DFT results

With ωB97M-V//r²SCAN+rVV10, we obtain for the etch step HCl(g) → Cl (on 1 Hf) + H (on 1 O), with the surface's Hf-F and Hf-F formed, and O-Hf and Hf-F parted (HCl splitting its H-Cl bond, starting over Hf and O) on fluorinated (-111)-oriented slab of monoclinic HfO2 with 18.3 × 10¹⁴ fluorine atoms per cm² (simulation cell with a 1.31 nm² cross-section parallel to the surface) (remark: not checked against measurements; a higher saddle may lie on the way; the saddle covers only a later part of the step; the saddle covers only part of the step; the surface is metastable, as it has a lower form) an E_a,rev of 0.15 eV.

With r²SCAN+rVV10, we obtain for the band of the bend of OH bonded to Hf and Si (one mode per cell) at the reacting site after the step Hf-O-H* + Ti(OMe)4 → Hf-O-Ti(OMe)3* + MeOH (earlier: HfCl4 binds at O-H and loses Cl as HCl, then H2O replaces the grafted group's Cl with OH, releasing HCl (three times)) on α-cristobalite SiO2(101) with 4.9 single silanols per nm² (1.6 nm² cell) (remark: the product may have lower forms) a portion of the band attributable to the stated motion of 65 %.